Crystal & Symmetry & Case & Theory & Surface energy [J/m2] \\
\hline
SrCuSb & P63/mmc, hexagonal & (10-12) slab & r²SCAN+rVV10 & 0.89 \\
LaIr2Ge2 & P4/nmm, tetragonal & (201) slab & r2SCAN meta-GGA & 1.43 \\
NbNi6Ga & Pm-3m, cubic & (111) slab, treated as non-magnetic & r2SCAN meta-GGA & 2.19 \\
NiCu2Zn & P4/mmm, tetragonal & (100) slab, treated as non-magnetic & r2SCAN meta-GGA & 1.92 \\
TbCrSi & Pnma, orthorhombic & (101) slab & r2SCAN meta-GGA & 1.31 \\
La3SnN & Pm-3m & (211) surface & r2SCAN meta-GGA & 0.93 \\
wurtz-stannite Cu2CdSiSe4 & - & (110) slab & r2SCAN meta-GGA & 0.25 \\
Lu5Pd2Cu & I4/mcm, tetragonal & (105) slab & r2SCAN meta-GGA & 1.25 \\
Mn2WSi & Fm-3m & (211) surface, no spin & r2SCAN meta-GGA & 3.46 \\
La5Th3Ge6 & P1 & (11-1) surface & r2SCAN meta-GGA & 1.02 \\
KLa4InTe4 & P2/m, monoclinic & (113) slab & r²SCAN+rVV10 & 0.55 \\
Ti3TaO3N & Amm2, orthorhombic & (010) slab & r2SCAN meta-GGA & 2.09 \\
Sr3PbSe4 & I4/mmm, tetragonal & (100) slab & r²SCAN+rVV10 & 0.46 \\
HfNi3Cu2 & R3m, rhombohedral & (10-14) slab, treated as non-magnetic & r2SCAN meta-GGA & 2.30 \\
YZr2O5Cl & P-3m1, trigonal & (0001) slab & r²SCAN+rVV10 & 0.12 \\
Cu2TaO4 & P-1, triclinic & (001) slab & r²SCAN+U+rVV10 & 0.74 \\